Simulation summary

At the WC level, orthorhombic WTiN2 [Pmmn] shows a N(E) within ~0.2 eV of EF of 0.191 states/eV per atom.